First-principles data

At the DFT-r2SCAN level, BeCo₂N₂ (Pm, no. 6) shows a max. atomic moment of 2.01 Bohr magnetons and a saturation magnetization of 0.00 T. At the DFT-r2SCAN level, NaSe₄Y₃ (R3̄m, no. 166) shows a ΔEf of -2.0 eV/atom. According to rev-vdW-DF2, Zr7Se12 (P-31m) has a ΔEf of -1.4 eV/atom. At the Boltzmann equation in r²SCAN level, Mg2CdAs2 (I41/acd) (temperature: 600) shows a mean relative phonon linewidth at 600 K (BTE, r2SCAN) of 6.72 %.